NV⁻ in diamond with cap Ge at (−2, −0.5, −0.5)% strain; r²SCAN energies of spin-polarised determinants; singlet energy relative to the triplet 0.17 eV
ClV⁺ center in 3C-SiC with 3.32% ¹³C and 0.5% ²⁹Si under (0, 0, +1)% strain; r²SCAN with broken-symmetry determinants; singlet energy relative to the triplet 0.18 eV